Calculated properties

r²SCAN+rVV10 gives HCl-covered MgO(100) (5.7 HCl/nm², initially bare) (1.41 nm² cell) (remark: a rebuilt layer, which a real surface needn't reach) a mean Bader charge of lifted surface Mg bonded to 4 Cl from the added atoms, before modification of 1.74 e and a mean q_Bader(Mg) after modification, lifted surface Mg bonded to 4 added Cl atoms of 1.73 e. rev-vdW-DF2 gives Al(ads) on Rh(111) a net adsorbate charge (Bader partitioning of the electron density) of 1.19 e, a work function change upon adsorption at one adsorbate per 1.01 nm² of -0.42 eV and a wavenumber of the stiffest harmonic adsorbate mode of 300 cm⁻¹. r2SCAN meta-GGA gives a H–O defect pair (H_i–O_i) in monoclinic GaInO4Zn in P2/m, No. 10 (Ga and Zn ordered in rows, charge +1, on the O site with 1 Ga at 1.94 Å and 3 In at 2.21 to 2.23 Å) (remark: such values missed their lab check) an initial-state O 1s core-level binding energy shift relative to the pristine crystal for an atom 3.4 Å from the defect center of 0.19 eV, an initial-state O 1s core-level binding energy shift relative to the pristine crystal for an atom 3.5 Å from the defect center of 0.80 eV, an initial-state O 1s core-level binding energy shift relative to the pristine crystal for an atom 4.0 Å from the defect center of 0.19 eV and an initial-state O 1s core-level binding energy shift relative to the pristine crystal for an atom 4.2 Å from the defect center of 0.60 eV. scalar-relativistic r²SCAN gives an isolated neutral Ar–Sr atom pair (lowest electronic state found) an energy of the HOMO with the atoms 0.25 Å apart of -3.83 eV, an energy of the HOMO with the atoms 0.3 Å apart of -3.63 eV, an energy of the HOMO with the atoms 0.35 Å apart of -3.41 eV, an energy of the HOMO with the atoms 0.4 Å apart of -2.97 eV, an energy of the HOMO with the atoms 0.45 Å apart of -5.58 eV and an energy of the HOMO with the atoms 0.5 Å apart of -5.21 eV. r²SCAN on r²SCAN+rVV10 geometries gives the reaction Si-N + HCl → Si-Cl + H-N of one molecule with one Si-N bond in amorphous Si40O40N18C10H14 cell representing SiOCN with 11 at.% H (at one 1.74 Å bond picked as typical, with the attacked Si bonded to 3 O and 1 N, and the leaving N to 1 H and 2 Si at angles of 107° and 139° to the bond) (remark: barely checked against measurements; the glass is a bond-switching model; probably about 0.2 eV too low, to judge by coupled cluster on molecules; the attacked bond doesn't fully break) a TS energy (relative to the isolated molecule and bare glass) of 1.74 eV and an ETS − E(lowest state of the molecule beside the bond) of 1.97 eV. HSE06 on r²SCAN geometries gives an H atom (of a hydroxyl; nearest O at 1.002 and 1.61 Å; its O has Zn at 2.02 Å (which has 4 O), In at 2.20 Å (6 O), In at 2.26 Å (6 O)) at interstitial H (charge -1; as a hydroxyl; nearest metals Zn at 2.4 Å, Zn at 2.7 Å, In at 2.7 Å, In at 2.7 Å and In at 2.8 Å) in non-crystalline In–Ga–Zn oxide with [In]:[Ga]:[Zn] = 1:3:6 (remark: such values missed their lab check, which had only other elements; a learned potential made the glass; metals trap two of the electrons, and in HSE06 such forms are almost never as stable as charge +1; includes a lasting rearrangement of the glass) a ²H quadrupole coupling constant C_Q of 0.185 MHz and an electric field gradient asymmetry parameter of 0.04. DFT-LDA predicts that Ce-doped t-ZrO2 (P42/nmc, 6.25% Ce on cation sites) (clamped to the polar phase's (001) plane at +1% biaxial strain, in its own lowest orientation, one quasi-random Zr30Ce2O64 cell) (remark: not checked against measurements) has an ε∞ (mean) of 5.69. ωB97M-V/SMD//B3LYP-D4 with no outer waters and a literature proton hydration energy gives the ionization equilibrium [NbO(C2H3O2)(OH)2(H2O)] + H2O ⇌ H⁺ + [NbO(C2H3O2)(OH)3(H2O)]⁻ in water (ligand, in any protonation state: acetate) (remark: this method missed its lab check; the method's mean absolute error on like measurements is 4.1 log units) a −log₁₀ Ka (T = 25 °C) of 4.5 and a standard reaction Gibbs energy at 25 °C of 25.7 kJ mol⁻¹. r2SCAN meta-GGA predicts that Hf-site Rh (Rh_Hf) in monoclinic HfO2 in P2_1/c, No. 14 (net spin 1 μB at charge -2 and 0 μB at charge -3, in a metastable form at charge -3) (remark: a lower electronic state was found; such energies were too low in their lab check) has a vertical electron photoionization energy of the defect in charge state -3 of 2.62 eV. LAK on r²SCAN geometries gives an O atom (bonded to 2 In, 1 Ga and 1 Zn at 1.85 to 2.30 Å) in amorphous In-Ga-Zn oxide (In:Ga:Zn = 1:1:2) (defect-free, quenched sample 1) (remark: such values missed their lab check; a learned potential made the glass) a C_Q(¹⁷O) of 2.64 MHz. ωB97M-V//ωB97X-D3(BJ) predicts that the gas-phase dissociation Ir(OAc)2⁺ → Ir(OAc) + OAc⁺ (rearranged) (remark: not checked against measurements; a ground state's spin is unsure) has a 0 K dissociation energy of 4.75 eV. r²SCAN+rVV10//rev-vdW-DF2 gives the (103) surface of tetragonal Pt2Si in I4/mmm, No. 139 (outer planes as cut: Pt/Pt/Si/Pt at depths of 0.0/0.9/1.3/1.8 Å, axes: 4.0 × 4.0 × 6.0 Å) (remark: not checked against measurements) a surface energy (at mid-range chemical potentials) of 2.2 J/m². DFT-LDA predicts that polar orthorhombic (Pca21) HfO2 with Si on 6.25% of the cation sites, with the dopants filling adjacent cation planes in turn, normal to the polar phase's c axis (stress-free, Hf30Si2O64 cell, single domain, axis 1 the long one and 3 along the polarization as counted from fluorite) (remark: not checked against measurements) has an elastic tensor component C44 of 85 GPa, an elastic tensor component C55 of 68 GPa and an elastic tensor component C66 of 114 GPa. r2SCAN meta-GGA gives the recoil ejection of GeH2 from the surface of Si0.5Ge0.5(100)-(2×1), with one H on each dimer atom, then modified (added HCl: 0.8 per nm²) (kick along the outward normal to the group GeH2 as a whole, which has 1 Ge-Si and 1 Ge-Ge bonds to the surface and whose Ge lies 1.76 Å below the highest atom, 1.22 nm² cell at 0 K) (remark: not checked against measurements) an E_removal (neutral GeH2 to infinite separation, unrelaxed) of 4.35 eV. RPBE on rev-vdW-DF2 geometries gives isolated Mg atom on substrate-free 1H-TaS2 single layer with a through-thickness S divacancy, one S atom missing from each face at the same lateral site (remark: the same calculation in r2SCAN+rVV10 missed its lab check) an E_bind at the most favourable binding site, free-atom reference, positive when bound of 2.02 eV, a saddle-point energy for permeation relative to the free atom of 0.12 eV, a relative energy of the deepest site (zero: adatom on pristine sheet) of 0.03 eV and an energy difference between the penetration transition state and an adatom on the pristine sheet, positive if the transition state is higher of 2.17 eV. LAK on r²SCAN geometries predicts that an In atom (bonded to 5 O; to 4 O without the defect; 3.88 Å from the defect) at interstitial H (charge -1; as H on metal; nearest metals In at 1.8 Å, Zn at 1.9 Å, Zn at 1.9 Å, Zn at 2.3 Å and Ga at 3.2 Å) in non-crystalline In–Ga–Zn oxide with [In]:[Ga]:[Zn] = 2:1:1 (remark: such values missed their lab check, which had only other elements; a learned potential made the glass; usually not the lowest form at this charge) has a ¹¹⁵In NMR quadrupolar coupling parameter C_Q of 256 MHz.